Simulation summary

Crystal & Space group & System & Theory & Remark & Result & experiment \\
\hline
CoC & Pnma & - & r2SCAN meta-GGA & - & mass per unit volume 7.089 g/cm3; mean nearest-neighbour distance 1.741 Å; length of lattice vector a 6.987 Å; lattice constant b 2.495 Å; c lattice constant 3.813 Å; average distance from the C site to its 9 nearest neighbors 2.135 Å & - \\
hexagonal Al2Ta & P6/mmm, hexagonal & - & DFT (PBEsol) & - & mass per unit volume 8.149 g/cm3; mean nearest-neighbour distance 2.642 Å; length of lattice vector a 4.474 Å; c lattice constant 2.761 Å; average distance from the Ta site to its 14 nearest neighbors 2.905 Å & - \\
Pb2HfTiO6 & P4/mmm & - & DFT (PBEsol) & - & mass per unit volume 9.409 g/cm3; mean nearest-neighbour distance 2.137 Å; length of lattice vector a 4.035 Å; c lattice constant 7.985 Å; average distance from the Hf site to its 6 nearest neighbors 2.038 Å & - \\
monoclinic CSi2 & Cm, monoclinic & - & DFT (PBEsol) & - & mass per unit volume 2.832 g/cm3; mean nearest-neighbour distance 1.860 Å; length of lattice vector a 5.729 Å; lattice constant b 9.962 Å; c lattice constant 5.897 Å; conventional unit cell angle β 108.2 ° & - \\
rhombohedral Sc3AlO6 & R32, rhombohedral & - & DFT (PBEsol) & - & mass per unit volume 3.968 g/cm3; mean nearest-neighbour distance 1.979 Å; length of lattice vector a 5.190 Å; c lattice constant 27.75 Å; average distance from the Sc site to its 6 nearest neighbors 2.118 Å & - \\
CuSbOSe & R3m & - & DFT (PBEsol) & - & mass per unit volume 6.439 g/cm3; mean nearest-neighbour distance 2.253 Å; length of lattice vector a 3.944 Å; c lattice constant 16.10 Å; average distance from the Cu site to its 6 nearest neighbors 2.596 Å & - \\
L12 ZnPt3 & Pm-3m & - & DFT (PBEsol) & doubtful & mass per unit volume 18.56 g/cm3 & - \\
orthorhombic Pb3GeSn2 & Imm2, orthorhombic & - & r2SCAN meta-GGA & - & mass per unit volume 7.099 g/cm3; mean nearest-neighbour distance 2.809 Å; length of lattice vector a 4.686 Å; lattice constant b 14.02 Å; c lattice constant 6.635 Å; average distance from the Pb site to its 4 nearest neighbors 2.870 Å & - \\
Au & Fm-3m & -1.6% uniaxial strain along [001] & DFT (PBEsol) & - & mass per unit volume 19.25 g/cm3; mean nearest-neighbour distance 2.875 Å; d_min(Au–first shell) 2.875 Å; longest Au–neighbour distance in the first coordination sphere 2.909 Å; mean transverse normal strain 0.770 % & unstrained Au (Fm-3m): density = 19.3 g/cm³ (pure) \\
trigonal NbReS2Se2 & P3m1, trigonal & - & PBE+D3(BJ) & - & mass per unit volume 7.314 g/cm3; mean nearest-neighbour distance 2.467 Å; length of lattice vector a 3.320 Å; c lattice constant 11.92 Å; average distance from the Re site to its 6 nearest neighbors 2.459 Å & - \\
Cr3Ge & Cmmm & - & DFT (PBEsol) & - & mass per unit volume 7.886 g/cm3; mean nearest-neighbour distance 2.409 Å; length of lattice vector a 2.948 Å; lattice constant b 4.218 Å; c lattice constant 7.743 Å; smallest separation between any chromium atom and another atom 2.385 Å & Cr3Ge (cubic, Pm-3n): density = 7.28 g/cm³ \\
TiNbCrN3 & P3m1 & - & DFT (PBEsol) & - & mass per unit volume 6.898 g/cm3; mean nearest-neighbour distance 2.087 Å; length of lattice vector a 3.005 Å; c lattice constant 7.228 Å; average distance from the Cr site to its 6 nearest neighbors 2.056 Å & - \\